Calculated properties

r²SCAN+rVV10//rev-vdW-DF2 run on SiI₃CH₂CHCH₂* → SiI₂CH₂CHCH₂* + I* on the Si-terminated NiSi₂(111) surface (remark: not checked against measurements) finished: ΔrE for separately adsorbed species = -1.31 eV
ωB97M-V//r²SCAN+rVV10 run on clean β-Si₃N₄(0001) surface, etch step *NH2 + *NH → *N + NH3(g) (NH3 forming from NH2 and a neighbouring NH; once the site has reacted with 3 HF), 1.50 nm² supercell (remark: not checked against measurements; the initial surface may have a lower form; the surface is metastable, as it has a lower form) finished: reaction energy with the separated products as the final state = 2.28 eV, E_rxn to the adsorbed product state = -0.21 eV
rev-vdW-DF2 run on the reaction SiCl2CH3* → CH3* + SiCl2* on Ru(0001) (remark: not checked against measurements) finished: ΔrE for separately adsorbed species = -0.07 eV
optB88-vdW//r²SCAN+rVV10 run on clean Mo(110), reaction Mo(CO)6 → Mo(CO)5* + CO* at a full inhibitor layer of CF3COOH (bound by CF3COOH → C2OF3* + O* + ½ H2; 3.9 per nm²), surface cell area 1.54 nm² (remark: not checked against measurements) finished: ΔE_rxn (separated reactants → adsorbed products) = -0.04 eV
optB88-vdW//r²SCAN+rVV10 run on clean W(110), reaction [C2H5O]* + HfCl4 → Cl* + [C2H5O]HfCl3 at a full inhibitor layer of ethanol (bound by EtOH → C2H5O* + ½ H2; 6.7 per nm²), less one molecule per cell,, surface cell area 1.48 nm² (remark: not checked against measurements; the reference layer relaxed to a lower form) finished: ΔE_rxn (separated reactants → adsorbed products) = -0.95 eV
r²SCAN+rVV10 run on H-precovered Si₀.₅Ge₀.₅(001)-(2×1), reaction site excepted, under −2.0% epitaxial strain to match Si, reaction Cl* + H* → HCl(g) (recombinative desorption) at neighbouring atoms of two dimers in one row (Ge-Cl and Ge-H), 2.36 nm² supercell (remark: not checked against measurements; a state with two lone dangling bonds may have a lower, spin-polarized form; one random arrangement of the alloy) finished: energy change of reaction, final state = separated products = 2.44 eV, reaction energy ΔE before by-product desorption, products adsorbed = 2.18 eV, energy cost of desorbing the gaseous product from the surface = 0.26 eV
optB88-vdW//r²SCAN+rVV10 run on Cl-terminated α-cristobalite SiO₂(101) (4.9 Cl/nm²), reaction BuSH → SBu* + H* (by S-H scission, opening one of the surface's Si-O bonds; BuSH = butanethiol), surface cell area 1.63 nm² (remark: not checked against measurements) finished: ΔE_rxn (separated reactants → adsorbed products) = 0.88 eV
rev-vdW-DF2//r²SCAN+rVV10 run on clean Ir(111), reaction aniline → NHPh* + H* (by N-H scission), surface cell area 1.02 nm² (remark: not checked against measurements) finished: ΔE_rxn (separated reactants → adsorbed products) = -1.80 eV
rev-vdW-DF2//r²SCAN+rVV10 run on clean Cu(111), reaction [C5H7O2]* + Zr(NMe2)4 → NMe2* + [C5H7O2]Zr(NMe2)3* (Zr(NMe2)4 = tetrakis(dimethylamido)zirconium) at a full inhibitor layer of acetylacetone (enol) (bound by Hacac → C5H7O2* + ½ H2; 2.7 per nm²), surface cell area 1.48 nm² (remark: not checked against measurements; a product has no bond to the surface, and might desorb) finished: ΔE_rxn (separated reactants → adsorbed products) = -1.59 eV
optB88-vdW//rev-vdW-DF2 run on CH₃CH₂CH₂* → CH₃CHCH₂* + H* on the Si-terminated tetragonal MoSi₂(112) surface (remark: not checked against measurements) finished: ΔrE for separately adsorbed species = 0.27 eV
RPBE//rev-vdW-DF2 run on the reaction Rh(acac)(CO)* → Rh(CO)* + acac* on Rh(111), acac: acetylacetonate (remark: this method puts whole depositions too far uphill) finished: ΔrE for separately adsorbed species = 0.58 eV
rev-vdW-DF2 run on scission of surface-bound CCCC into surface-bound CCC and a carbon adatom on the Co/Si termination of CoSi(100) (remark: not checked against measurements; the surface itself rearranges) finished: ΔrE for separately adsorbed species = 0.33 eV